Computed values

Al/Cu(100) (single adatom) was studied in PBEsol (remark: the same calculation in r2SCAN+rVV10 missed its lab check on metal adatoms), where its adsorption energy from the free atom (negative if bound) equals -3.845 eV.
Within r2SCAN+rVV10, a single Cu adatom on monolayer h-BN (remark: this method missed its lab check on metal adatoms) is found to have an adsorption energy from the free atom (negative if bound) of -0.575 eV.